{"formula": "AuSnSe", "sg": "Pnma", "xc": "r2SCAN+rVV10", "⟨ε_2^inter⟩ (800–2500 nm)": 23}
{"formula": "Ca2Pd5Au12", "sg": "R-3m", "xc": "r²SCAN", "⟨ε_2^inter⟩ (800–2500 nm)": 26}
{"formula": "Zr3Zn2Ga4", "sg": "C2/m", "xc": "r²SCAN", "⟨ε_2^inter⟩ (800–2500 nm)": 27}
{"formula": "Sn6Nb6Tb", "sg": "No. 191", "xc": "r²SCAN", "⟨ε_2^inter⟩ (800–2500 nm)": 42}
{"formula": "Ga5Ir6Hf", "sg": "No. 71", "xc": "r²SCAN", "⟨ε_2^inter⟩ (800–2500 nm)": 24}
{"formula": "Bi2CuY", "sg": "No. 129", "xc": "r2SCAN+rVV10", "⟨ε_2^inter⟩ (800–2500 nm)": 23}
{"formula": "Pd12PtSn3", "sg": "P4/mmm", "xc": "r²SCAN", "⟨ε_2^inter⟩ (800–2500 nm)": 58}
{"formula": "Al3RhCa2", "sg": "No. 166", "xc": "r²SCAN", "⟨ε_2^inter⟩ (800–2500 nm)": 38}
{"formula": "Ga2CuSc", "sg": "No. 62", "xc": "r²SCAN", "⟨ε_2^inter⟩ (800–2500 nm)": 29}
{"formula": "Rh5La2C3", "sg": "No. 127", "xc": "r²SCAN", "⟨ε_2^inter⟩ (800–2500 nm)": 32}
{"formula": "EuRu2GeAs", "sg": "I4mm", "xc": "r²SCAN", "⟨ε_2^inter⟩ (800–2500 nm)": 21}
{"formula": "BiTi2Hf", "sg": "No. 123", "xc": "r²SCAN", "⟨ε_2^inter⟩ (800–2500 nm)": 26}
{"formula": "BaMgIrZn2", "sg": "P4/mmm", "xc": "r²SCAN", "⟨ε_2^inter⟩ (800–2500 nm)": 5.1}
{"formula": "PaC2", "sg": "No. 139", "xc": "r²SCAN", "⟨ε_2^inter⟩ (800–2500 nm)": 12}
{"formula": "Mo2Sc2C3", "sg": "No. 12", "xc": "r²SCAN", "⟨ε_2^inter⟩ (800–2500 nm)": 29}
{"formula": "Ga3Ru4B2", "sg": "No. 123", "xc": "r²SCAN", "⟨ε_2^inter⟩ (800–2500 nm)": 25}